Computed values

Substitutional S on the O site adjacent to substitutional Mg on the Hf site in baddeleyite-type hafnium(IV) oxide (charge +1, spin 1/2, on the O site with 3 Hf at a mean 2.08 Å, about C1 symmetry, nucleus: O with 4 Hf at 2.12 to 2.37 Å, 3.14 Å from the atom with the most spin) was studied in HSE06 hybrid DFT (remark: this charge is never the stable one), where its a_iso(¹⁷O) equals -6.02 MHz, its ¹⁷O anisotropic HFCC A_aniso (A∥ = A_iso + 2A_aniso) equals -4.10 MHz, its ¹⁷O NQCC equals -1.02 MHz, its η_EFG equals 0.38, its ∫(ρ↑ − ρ↓) dV over the atom's Voronoi cell equals 0.029 electrons and its net s-electron spin within the atom's projector augmented-wave sphere equals 0.001 electrons.
Within DD-PBE0 on HSE06 geometries, substitutional Y on the Zr site adjacent to substitutional Ge on the Zr site in monoclinic zirconium(IV) oxide (P2₁/c) (charge 0, spin 1/2, about C1 symmetry, nucleus: O with 1 Ge at 1.87 Å, 1 Zr at 2.19 Å and 1 Y at 2.59 Å, 2.2 Å from the atom with the most spin) (remark: a lower, rearranged state exists) is found to have an a_iso(¹⁷O) of -49.1 MHz, a ¹⁷O anisotropic HFCC A_aniso (A∥ = A_iso + 2A_aniso) of -70.5 MHz, a ¹⁷O NQCC of 8.03 MHz and a ∫(ρ↑ − ρ↓) dV over the atom's Voronoi cell of 0.442 electrons.
Within r2SCAN on HSE06 geometries, substitutional Zn on the Al site adjacent to substitutional Hf on the Al site in α-aluminum(III) oxide (charge +1, spin 1/2, about C1 symmetry, nucleus: O with 3 Al at 1.82 to 1.94 Å and 1 Zn at 1.92 Å, 3.09 Å from the atom with the most spin) (remark: HSE06, which gave the structure, may spread the hole too far; in a test radical the isotropic part was over 25% off the all-electron value) is found to have an a_iso(¹⁷O) of -8.30 MHz and a ¹⁷O anisotropic HFCC A_aniso (A∥ = A_iso + 2A_aniso) of -11.1 MHz.
Within DD-PBE0 on HSE06 geometries, substitutional N on the O site adjacent to substitutional Al on the Zr site in ordered Hf₀.₅Zr₀.₅O₂ (Pc) (polar orthorhombic phase, Hf and Zr in alternate (001) planes, charge -1, spin 1/2, on the O site with 1 Hf and 2 Zr at a mean 2.11 Å, about C1 symmetry, nucleus: O with 1 Al at 2.01 Å, 1 Zr at 2.01 Å and 1 Hf at 2.12 Å, 2.64 Å from the atom with the most spin) is found to have an a_iso(¹⁷O) of -7.34 MHz, a ¹⁷O anisotropic HFCC A_aniso (A∥ = A_iso + 2A_aniso) of -4.13 MHz, a ¹⁷O NQCC of -1.58 MHz and a ∫(ρ↑ − ρ↓) dV over the atom's Voronoi cell of 0.023 electrons.